## NbAs2 (niobium arsenide) (space group C2/m), nickel substitutional on arsenic (NiAs) (8-fold site), substitution level 1/24
TM results
computed HOMO-LUMO energy gap ΔEHL: 0.000 eV

## Li2FeBr4 (lithium iron bromide) (space group Cmmm), neutral lithium vacancy (VLi), 28 atoms per supercell
DFT (PBEsol) results
computed HOMO-LUMO energy gap ΔEHL: 0.000 eV

## GeSb4Se7 (space group P-3m1), phosphorus substitutional on selenium (PSe) (site 1 of 4), substitution level 1/21
rVV10 results
computed HOMO-LUMO energy gap ΔEHL: 0.000 eV

## wurtsalt ZnZrN2 (space group P3m1), Si substituting for N (6-fold site), 1 in 18
evGW@r²SCAN results
computed HOMO-LUMO energy gap ΔEHL: 0.766 eV